LuNi2 Laves phase [Fd-3m] by r2SCAN => density 11.31 g/cm3, energy above the lowest-energy combination of other phases -30 meV atom⁻¹, atomisation energy per atom 5.01 eV/atom, N(E_F) 0.57 per eV per atom
cubic Ba2BiInO6 [Fm-3m] by r2SCAN => density 7.61 g/cm3, energy above the lowest-energy combination of other phases -29 meV atom⁻¹, atomisation energy per atom 4.72 eV/atom
rhombohedral RbMn4Se8 [R-3m] by r2SCAN+U => density 3.92 g/cm3, energy above the lowest-energy combination of other phases 107 meV atom⁻¹, N(E_F) 0.49 per eV per atom
triclinic SrCaYBiO6 [P-1] by r2SCAN => density 6.03 g/cm3, energy above the lowest-energy combination of other phases 4 meV atom⁻¹, atomisation energy per atom 5.38 eV/atom
rhombohedral MgHgO2 [R-3m] by r2SCAN => density 8.04 g/cm3, energy above the lowest-energy combination of other phases -1 meV atom⁻¹, atomisation energy per atom 3.65 eV/atom
cubic KSrNb2O6 [Fm-3m] by r2SCAN => density 5.24 g/cm3, energy above the lowest-energy combination of other phases 7 meV atom⁻¹, atomisation energy per atom 6.23 eV/atom, N(E_F) 0.18 per eV per atom
monoclinic Cd2AsCl2 [P2_1/c] by r2SCAN+rVV10 => density 4.83 g/cm3, energy above the lowest-energy combination of other phases 3 meV atom⁻¹, atomisation energy per atom 2.58 eV/atom
cubic BiMg2O4 [Fd-3m] by r2SCAN => density 6.21 g/cm3, energy above the lowest-energy combination of other phases 58 meV atom⁻¹, atomisation energy per atom 4.54 eV/atom, N(E_F) 0.04 per eV per atom
rhombohedral Hf3ZrC2 [R-3m] by r2SCAN => density 10.87 g/cm3, energy above the lowest-energy combination of other phases 44 meV atom⁻¹, atomisation energy per atom 7.40 eV/atom, N(E_F) 0.57 per eV per atom
monoclinic Ba2Cu2HfS5 [C2/m] by r2SCAN+rVV10 => density 5.63 g/cm3, energy above the lowest-energy combination of other phases -29 meV atom⁻¹, atomisation energy per atom 5.16 eV/atom
In2Ti2O7 [Fd-3m] by r2SCAN => density 5.91 g/cm3, energy above the lowest-energy combination of other phases 111 meV atom⁻¹, atomisation energy per atom 5.62 eV/atom
orthorhombic TlCuHfS3 [Cmcm] by r2SCAN+rVV10 => density 7.18 g/cm3, energy above the lowest-energy combination of other phases -73 meV atom⁻¹, atomisation energy per atom 4.90 eV/atom
cubic La12MgNi6 [Im-3] by r2SCAN => density 6.29 g/cm3, energy above the lowest-energy combination of other phases -13 meV atom⁻¹, atomisation energy per atom 4.27 eV/atom, N(E_F) 0.97 per eV per atom
Ruddlesden–Popper Ba3Zr2O7, spin-restricted by r2SCAN+rVV10 => density 6.14 g/cm3, atomisation energy per atom 6.76 eV/atom
monoclinic Th(SeO3)(SeO4) [P2_1/c] by r2SCAN => density 5.57 g/cm3, energy above the lowest-energy combination of other phases -35 meV atom⁻¹, atomisation energy per atom 4.90 eV/atom
tetragonal La3Ir2B2N3 [I4/mmm] by PBEsol => density 9.72 g/cm3, energy above the lowest-energy combination of other phases 2 meV atom⁻¹, N(E_F) 0.27 per eV per atom
trigonal Hf2N2S [P-3m1] by r2SCAN+rVV10 => density 9.81 g/cm3, energy above the lowest-energy combination of other phases 15 meV atom⁻¹, atomisation energy per atom 7.25 eV/atom
tetragonal Ti2MoPb [P4/mmm] by r2SCAN => density 9.28 g/cm3, energy above the lowest-energy combination of other phases -11 meV atom⁻¹, atomisation energy per atom 4.61 eV/atom, N(E_F) 0.61 per eV per atom
triclinic Cs8Sm7YGe8Se32 [P1] by HSEsol => density 5.11 g/cm3, energy above the lowest-energy combination of other phases 0 meV atom⁻¹
orthorhombic HfZr2N [Cmc2_1] by r2SCAN+rVV10 => density 8.77 g/cm3, energy above the lowest-energy combination of other phases 17 meV atom⁻¹, atomisation energy per atom 6.93 eV/atom, N(E_F) 0.61 per eV per atom
tetragonal TlGaSe2 [I4/mcm] by r2SCAN => density 6.72 g/cm3, energy above the lowest-energy combination of other phases 11 meV atom⁻¹, atomisation energy per atom 3.18 eV/atom [experimental value: density = 6.72 g/cm³ (TlSe type, high-pressure form II, directly measured density)]
ζ′-Au5Sn by PBEsol => density 17.08 g/cm3, energy above the lowest-energy combination of other phases 9 meV atom⁻¹, N(E_F) 0.29 per eV per atom [experimental value: density = 16300 kg/m³ (ζ')]
tetragonal CuHg2BTe4 [I-4] by r2SCAN+rVV10 => density 7.49 g/cm3, energy above the lowest-energy combination of other phases 88 meV atom⁻¹, atomisation energy per atom 2.73 eV/atom
orthorhombic Na2CdSe2 [Ibam] by r2SCAN+rVV10 => density 4.12 g/cm3, energy above the lowest-energy combination of other phases 39 meV atom⁻¹, atomisation energy per atom 2.84 eV/atom
tetragonal Ag16CdZn7Si8Se32 [I-4] by r2SCANh => density 5.39 g/cm3, energy above the lowest-energy combination of other phases 1 meV atom⁻¹
monoclinic BaPd2S4 [P2_1/m] by r2SCAN+rVV10 => density 5.16 g/cm3, energy above the lowest-energy combination of other phases -19 meV atom⁻¹, atomisation energy per atom 4.34 eV/atom
hexagonal BaCuSi [P6_3/mmc] by r2SCAN => density 5.04 g/cm3, energy above the lowest-energy combination of other phases 69 meV atom⁻¹, atomisation energy per atom 3.84 eV/atom, N(E_F) 0.66 per eV per atom
rhombohedral Hf2PSe2 [R-3m] by optB86b-vdW => density 8.35 g/cm3, energy above the lowest-energy combination of other phases 3 meV atom⁻¹, N(E_F) 0.27 per eV per atom
monoclinic Cu2ZnSnTeSe3 [Cm] by r2SCAN+rVV10 => density 5.83 g/cm3, energy above the lowest-energy combination of other phases 30 meV atom⁻¹, atomisation energy per atom 3.40 eV/atom, N(E_F) 0.01 per eV per atom
rhombohedral MnSc3O6 [R-3] by r2SCAN => density 4.12 g/cm3, energy above the lowest-energy combination of other phases 37 meV atom⁻¹, atomisation energy per atom 6.61 eV/atom
hexagonal InGaS3 [P6_1] by r2SCAN => density 3.89 g/cm3, energy above the lowest-energy combination of other phases -9 meV atom⁻¹, atomisation energy per atom 3.60 eV/atom
tetragonal BaIn2Al2 [I4/mmm] by r2SCAN+rVV10 => density 5.32 g/cm3, energy above the lowest-energy combination of other phases 4 meV atom⁻¹, atomisation energy per atom 3.40 eV/atom, N(E_F) 0.20 per eV per atom